DFT results

Sc5ZrN6 (C2/m, no. 12) by r²SCAN => heat of formation -2.18 eV/atom
ScSbS3 (P21/m) by optB86b-vdW => heat of formation -1.14 eV/atom
Hf16C5N3 (R-3m) by r²SCAN => heat of formation -0.95 eV/atom
BaSr(O2)2 (C2/m, no. 12) by r2SCAN0 => heat of formation -2.03 eV/atom
In2O3 (Pbcn, no. 60) by HSE => heat of formation -1.58 eV/atom [observed: In2O3 (Ia-3): formation enthalpy = -222.47 kcal/mol (298 K)]
CuSbTe (C2/m, no. 12) by rev-vdW-DF2 => heat of formation 0.06 eV/atom
CuNi7Ta16O48 (P-1, no. 2) by HSE => heat of formation -2.62 eV/atom
Pd4Au3Zn (I4/mmm, no. 139) by r²SCAN => heat of formation -0.23 eV/atom